Computed values

RbTlEr₄Ta₂W₄O₂₄ in P2₁, No. 4 was studied in PBE0, where its electronic permittivity equals 2.66.
15R-ZnS was studied in r2SCANh, where its electronic permittivity equals 5.15, its lowest optical vibration at Γ equals 50 cm⁻¹ and its highest vibration at Γ, with the longitudinal shift equals 348 cm⁻¹. Experimentally, ZnS (zincblende, F-43m) has an electronic permittivity of 5.07.
LuBO₃ in P6̄2c, No. 190 was studied in PBE0, where its electronic permittivity equals 2.94, its lowest optical vibration at Γ equals 53 cm⁻¹ and its highest vibration at Γ, with the longitudinal shift equals 1414 cm⁻¹.
Within r²SCAN, Na₃LiMg₄Al₂(PO₄)₆ in C2, No. 5 is found to have an electronic permittivity of 2.70, a lowest optical vibration of 74 cm⁻¹, a highest vibration at Γ, with the longitudinal shift of 1181 cm⁻¹ and a polar coupling factor 1/ε∞ − 1/ε0 of 0.298.
gamma-WO₃ was studied in r²SCAN, where its electronic permittivity equals 5.32, its lowest optical vibration at Γ equals 36 cm⁻¹, its highest vibration at Γ, with the longitudinal shift equals 1075 cm⁻¹, its static birefringence equals 11.74 and its lowest polar vibration equals 66 cm⁻¹. Experimentally, WO3 (P21/c) has an electronic permittivity of 5 (300 K).
Within r2SCANh, NaReO₄ in Cmcm, No. 63 is found to have an electronic permittivity of 2.44, a lowest optical vibration at Γ of 48 cm⁻¹ and a highest vibration at Γ, with the longitudinal shift of 1043 cm⁻¹.
Within HSE06+D3, Ca₂TeBr₂ in R3m, No. 160 is found to have an electronic permittivity of 3.96, a lowest optical vibration at Γ of 21 cm⁻¹ and a highest vibration at Γ, with the longitudinal shift of 253 cm⁻¹.
SrLaAlHfO6 in R3 was studied in r²SCAN, where its electronic permittivity equals 4.22, its lowest optical vibration at Γ equals -23 cm⁻¹ and its highest vibration at Γ, with the longitudinal shift equals 796 cm⁻¹.
Within r2SCAN0, La2W3O12 in Pbcn is found to have an electronic permittivity of 2.43, a lowest optical vibration at Γ of 26 cm⁻¹ and a highest vibration at Γ, with the longitudinal shift of 1042 cm⁻¹.
Within HSEsol, MgCdSi2P4 in Pc is found to have an electronic permittivity of 8.27, a lowest optical vibration at Γ of 62 cm⁻¹ and a highest vibration at Γ, with the longitudinal shift of 542 cm⁻¹.
Mg₄Ta₂WO₁₂ in R3̄, No. 148 was studied in r²SCAN, where its electronic permittivity equals 4.45, its lowest optical vibration at Γ equals 128 cm⁻¹ and its highest vibration at Γ, with the longitudinal shift equals 876 cm⁻¹.
orthorhombic Y₂W₃O₁₂ was studied in r²SCAN, where its electronic permittivity equals 2.65, its lowest optical vibration at Γ equals 30 cm⁻¹ and its highest vibration at Γ, with the longitudinal shift equals 1019 cm⁻¹.
Within r²SCAN, Ag₂TeO₃ in P2₁/c, No. 14 is found to have an electronic permittivity of 5.26, a lowest optical vibration at Γ of 21 cm⁻¹ and a highest vibration at Γ, with the longitudinal shift of 707 cm⁻¹.
C-type Sc₂O₃ was studied in r2SCAN0, where its electronic permittivity equals 3.76, its lowest optical vibration at Γ equals 173 cm⁻¹ and its highest vibration at Γ, with the longitudinal shift equals 748 cm⁻¹. In the lab, it shows an electronic permittivity of 4 (from n squared).
Within r²SCAN, Na₃Sm₅Rh₅Ta₃O₂₄ in P2₁/m, No. 11 is found to have an electronic permittivity of 6.94, a lowest optical vibration of 42 cm⁻¹, a highest vibration at Γ, with the longitudinal shift of 926 cm⁻¹, a largest principal Born charge of Ta of 11.41 e and a largest principal refractive index of 2.65.
Within r2SCANh, orthorhombic ZnTa₂O₆ is found to have an electronic permittivity of 4.76, a lowest optical vibration at Γ of 34 cm⁻¹ and a highest vibration at Γ, with the longitudinal shift of 905 cm⁻¹.